{"formula": "gaseous SiF3(acac)", "case": "name: (acetylacetonato)trifluorosilane", "xc": "ωB97X-D3(BJ)", "zero-point energy [eV]": 3.392}